{"compound": "La3YSc4Sb4", "space_group": "I4mm", "method": "rSCAN", "remark": "doubtful: it includes the strain energy of another functional's geometry", "energy of mixing from YScSb and LaScSb in the P4/nmm structure [meV/atom]": 12.49}
{"compound": "LaYSc2Sb2", "space_group": "Imma", "method": "LDA", "remark": "doubtful: it includes the strain energy of another functional's geometry", "energy of mixing from YScSb and LaScSb in the P4/nmm structure [meV/atom]": 20.84}